Calculations on YAgSe2 [P-42_1m] with HSE06 yield an atomic volume of 24.6 Å³/atom.

Calculations on the Mg2PdAu6(010) surface [C2/m] (3.9 Å thick layer) with HSE06 yield a DOS near EF (about ±0.2 eV) of 0.309 states/eV per atom.

Calculations on the LuVO3 perovskite(100) surface (8.3 Å thick layer) with r2SCAN (remark: doubtful: the result may have an error that comes from the set-up or the analysis) yield a highest spin moment of any atom of 1.608 Bohr magnetons.

Calculations on a neutral vanadium monovacancy (v(V)) (14-fold site) in V5B2Ge [I4/mcm] (32-atom cell, chemical potentials of the pure elements) with SOGGA11 (remark: doubtful: it includes the strain energy of another functional's geometry) yield a defect formation enthalpy ΔHf of 2.27 eV.

Calculations on the (001) surface of Sr4RhAg [C2/c] (11.5 Å film) with HSE06 (remark: doubtful: it includes the strain energy of another functional's geometry) yield a γ_surf of 0.49 J m⁻².

With r²SCANh, we obtain for Cu2As2ClF9 [P1] (middle dopant–dopant configuration) (remark: not the ground state) a calculated HOMO-LUMO gap of 2.678 eV, a total spin moment per cell of 4 Bohr magnetons and a highest spin moment of any atom of 0.818 Bohr magnetons.

Calculations on full-Heusler MnCo2Si with PBEsol (remark: doubtful: the average over energy may be far from the value at the Fermi level itself, and can even change the other way) yield a spin polarisation in the vicinity of the Fermi level of 61.60 %.

Calculations on Zr4ZnO2 [P21/m] with r²SCAN+SOC yield a DOS near EF (about ±0.4 eV) of 0.465 states/eV per atom.

With r²SCAN-L, we obtain for substitutional As on the S site (As(S)) (site 6 of 6) in NbSnS3Se [P3m1] (substituted fraction x = 1/18) a DOS near EF (about ±0.4 eV) of 0.343 states/eV per atom.

Calculations on a neutral Sb-on-As antisite (Sb(As)) (site 5 of 5) in InAl5As5Sb [Cm] (36-atom cell, chemical potentials of the pure elements) with LDA (remark: doubtful: it includes the strain energy of another functional's geometry) yield a defect formation enthalpy ΔHf of 0.58 eV.

With HISS, we obtain for Cl substituting for C in V2AlC MAX phase [P63/mmc] (1 in 8) a DOS near EF (about ±0.4 eV) of 0.364 states/eV per atom.

With PBEsol, we obtain for the (001) surface of PdAgO2 [P2/m] (14.0 Å film) a WF of 5.49 eV.

Calculations on substitutional Hg on the Ga site (Hg(Ga)) in Mn3GaC [R-3m] (substituted fraction x = 1/7) with r²SCAN+rVV10 (remark: doubtful: it includes the strain energy of another functional's geometry) yield a substitution energy of 0.22 eV.

With r2SCAN, we obtain for the NbCr(110) surface [Pm-3m] (6.5 Å thick layer) a DOS near EF (about ±0.2 eV) of 0.843 states/eV per atom, a spin polarisation in the vicinity of the Fermi level of -37.43 % and a highest spin moment of any atom of 2.687 Bohr magnetons.

Calculations on BeZnSe2 [Pmn2_1] with PBEsol yield a ΔHf of -0.72 eV per atom.

Calculations on the Rh3Si(101) surface [I4/mcm] (10.8 Å thick layer) with MS1 (remark: doubtful: it includes the strain energy of another functional's geometry) yield a γ_surf of 2.23 J m⁻².